KHfS2 (R-3m)
functional: MS2
electronic density of states near the Fermi level (within about 0.2 eV): 0.371 states/eV per atom
average electron speed at the Fermi level: 5.638 10⁵ m/s

rhombohedral ZrNb3Ru (No. 160)
functional: LDA
electronic density of states near the Fermi level (within about 0.2 eV): 0.914 states/eV per atom

monoclinic Mg4In4Sn (No. 8)
functional: r2SCAN
electronic density of states near the Fermi level (within about 0.2 eV): 0.389 states/eV per atom

SnV2S5Te (P3m1), +1.5% biaxial strain in the (0001) plane
functional: LDA
electronic density of states near the Fermi level (within about 0.2 eV): 0.789 states/eV per atom
electron spin polarization in an energy window around EF: -15.52 %
largest local spin magnetic moment μ_spin: 0.291 Bohr magnetons

cubic TiIrCuIn (No. 216)
functional: vdW-DF3-opt1
electronic density of states near the Fermi level (within about 0.2 eV): 0.850 states/eV per atom
average electron speed at the Fermi level: 2.884 10⁵ m/s

Au2SnSb (P4/mmm)
functional: LDA
electronic density of states near the Fermi level (within about 0.2 eV): 0.443 states/eV per atom
average electron speed at the Fermi level: 11.38 10⁵ m/s

triclinic Zr3Ti3N (No. 1)
functional: OFR2
electronic density of states near the Fermi level (within about 0.2 eV): 0.984 states/eV per atom

RaCr2Bi2 (I4/mmm), +2% biaxial strain in the (110) plane, other dimensions held
functional: EV93
electronic density of states near the Fermi level (within about 0.2 eV): 0.591 states/eV per atom
largest local spin magnetic moment μ_spin: 3.604 Bohr magnetons

Ru6PtNi2 (P-3m1), on the lattice of Fe6PtNi2
functional: PBEsol
electronic density of states near the Fermi level (within about 0.2 eV): 1.120 states/eV per atom

orthorhombic CuSi (No. 71)
functional: OFR2
electronic density of states near the Fermi level (within about 0.2 eV): 0.256 states/eV per atom
average electron speed at the Fermi level: 8.253 10⁵ m/s

orthorhombic Mo3Ru3AgAl (No. 25), under +1.5% shear between [010] and [001]
functional: r2SCAN
electronic density of states near the Fermi level (within about 0.2 eV): 0.905 states/eV per atom
strain energy: 0.505 meV per atom
shear stress component: 0.724 GPa

CrAs2Se6 (R3), +2.4% biaxial strain in the (0001) plane
functional: rev-vdW-DF2
electronic density of states near the Fermi level (within about 0.2 eV): 0.460 states/eV per atom
electron spin polarization in an energy window around EF: 89.70 %
largest local spin magnetic moment μ_spin: 2.386 Bohr magnetons
strain energy: 4.243 meV per atom
mean in-plane stress σ∥ (positive = tensile): 1.155 GPa

C15 HfW2 (No. 227), using the TaW2 cell parameters
functional: r2SCAN
electronic density of states near the Fermi level (within about 0.2 eV): 0.368 states/eV per atom
VRH shear modulus G: 113.8 GPa
aggregate Young's modulus Y (VRH): 300.9 GPa
elastic tensor component C11: 412.1 GPa
elastic tensor component C12: 216.3 GPa
elastic tensor component C44: 125.9 GPa

cubic XeF2 (No. 225)
functional: r2SCAN+D4
remark: doubtful: a missing or small moment may come from starting with too little spin, or none
electronic density of states near the Fermi level (within about 0.2 eV): 2.133 states/eV per atom
average electron speed at the Fermi level: 1.648 10⁵ m/s
total-energy difference E − E_I4/mmm: 891.1 meV per atom

SrCaCu2O4 (I4/mmm)
functional: r2SCAN+D3(BJ)
electronic density of states near the Fermi level (within about 0.2 eV): 0.183 states/eV per atom

cubic Ba2CoOsO6 (No. 225)
functional: r2SCAN
electronic density of states near the Fermi level (within about 0.2 eV): 0.712 states/eV per atom
electron spin polarization in an energy window around EF: 30.21 %
largest local spin magnetic moment μ_spin: 2.787 Bohr magnetons

hexagonal Ti (No. 191), ε = +1% along [0001], all other strain components zero
functional: HSE12s
remark: doubtful: the average over energy may be far from the value at the Fermi level itself, and can even change the other way
electronic density of states near the Fermi level (within about 0.2 eV): 0.503 states/eV per atom

hexagonal GdCuSi (No. 194), -1.5% isotropic strain within the (10-10) plane
functional: PBEsol
electronic density of states near the Fermi level (within about 0.2 eV): 0.337 states/eV per atom
electron spin polarization in an energy window around EF: 51.82 %
largest local spin magnetic moment μ_spin: 6.815 Bohr magnetons
strain energy: 5.383 meV per atom
mean in-plane stress σ∥ (positive = tensile): -3.083 GPa

trigonal Zr3TaSn2 (No. 164)
functional: PBEsol
electronic density of states near the Fermi level (within about 0.2 eV): 0.643 states/eV per atom

cubic Sr (No. 229), +0.75% isotropic strain within the (111) plane
functional: r2SCAN
electronic density of states near the Fermi level (within about 0.2 eV): 1.592 states/eV per atom
average electron speed at the Fermi level: 2.903 10⁵ m/s
strain energy: 0.498 meV per atom
mean in-plane stress σ∥ (positive = tensile): 0.201 GPa

orthorhombic Cu5Fe (No. 65)
functional: PBEsol
electronic density of states near the Fermi level (within about 0.2 eV): 0.791 states/eV per atom
electron spin polarization in an energy window around EF: -65.28 %
largest local spin magnetic moment μ_spin: 2.655 Bohr magnetons

trigonal Pt2NiCoAl6 (No. 156)
functional: optPBE-vdW
electronic density of states near the Fermi level (within about 0.2 eV): 0.344 states/eV per atom

tetragonal V5Ru2Fe (No. 139), uniaxial strain ∥ [001]: +1%
functional: r2SCAN
electronic density of states near the Fermi level (within about 0.2 eV): 0.728 states/eV per atom
strain energy: 1.397 meV per atom
uniaxial tensile stress (negative in compression): 3.759 GPa

trigonal In2Sn7 (No. 162), +1% isotropic strain within the (0001) plane
functional: TM
electronic density of states near the Fermi level (within about 0.2 eV): 0.465 states/eV per atom

In2Se (C2/m), -2.4% biaxial strain in the (100) plane
functional: PBEsol
electronic density of states near the Fermi level (within about 0.2 eV): 0.244 states/eV per atom
strain energy: 3.627 meV per atom
mean in-plane stress σ∥ (positive = tensile): -0.710 GPa

tetragonal Pd4Al (No. 87), using the Ni4Al cell parameters
functional: r2SCAN
electronic density of states near the Fermi level (within about 0.2 eV): 0.403 states/eV per atom

tetragonal CdHgZnTe3 (No. 107), pressurized to 1 GPa
functional: r2SCAN
electronic density of states near the Fermi level (within about 0.2 eV): 0.422 states/eV per atom

tetragonal Co2CuAl (No. 123)
functional: r2SCAN
remark: doubtful: it relaxed to a cell whose proportions differ from the given one's by over 8%
electronic density of states near the Fermi level (within about 0.2 eV): 0.618 states/eV per atom
average electron speed at the Fermi level: 3.866 10⁵ m/s
electron spin polarization in an energy window around EF: -55.68 %
elastic tensor component C11: 196.1 GPa
elastic tensor component C12: 227.3 GPa
elastic tensor component C13: 105.6 GPa

ScAuSn (P-6m2)
functional: PBEsol
electronic density of states near the Fermi level (within about 0.2 eV): 0.512 states/eV per atom
average electron speed at the Fermi level: 5.025 10⁵ m/s
VRH shear modulus G: 44.27 GPa
aggregate Young's modulus Y (VRH): 116.2 GPa
total-energy difference E − E_P-62m: -4.77 meV per atom
νH: 0.313

triclinic MnAu2Ag6 (No. 2), uniaxial strain ∥ [100]: -1%
functional: HISS
electronic density of states near the Fermi level (within about 0.2 eV): 0.238 states/eV per atom
electron spin polarization in an energy window around EF: -5.42 %
largest local spin magnetic moment μ_spin: 4.618 Bohr magnetons

orthorhombic La2CoN3 (No. 71)
functional: HSE06
electronic density of states near the Fermi level (within about 0.2 eV): 0.121 states/eV per atom
electron spin polarization in an energy window around EF: -96.67 %
largest local spin magnetic moment μ_spin: 1.529 Bohr magnetons

tetragonal Ir2PbB2 (No. 139)
functional: HSE06
remark: doubtful
electronic density of states near the Fermi level (within about 0.2 eV): 0.381 states/eV per atom